Compound  Case  Theory  Closest nonbonded F···F contact between adsorbate and surface [Å]  Largest C-F bond length change, adsorbed minus free molecule [Å]
CF3 adsorbed on the fluorinated α-Al2O3(0001) surface with a bridging F density of 15.3 nm⁻²  molecularly adsorbed at 0.73 per nm²  r2SCAN+rVV10  2.94  0.000